Formula  System  Method  Remark  ⁶⁷Zn isotropic hyperfine interaction A<sub>iso</sub> [MHz]  Zn-67 anisotropic HFCC A<sub>dip</sub> (A∥ = A<sub>iso</sub> + 2A_dip) [MHz]
ZnO (zinc oxide)  substitutional Rh impurity at the Zn site (Rh<sub>Zn</sub>), charge +1, spin 1, about C3v symmetry, nucleus: Zn with 4 O at 1.94 to 2.01 Å, 2.99 Å from the atom with the most spin, mean of 3 alike  PBEsol on HSE06 geometries  the isotropic part lacks core polarization  -2.07  0.10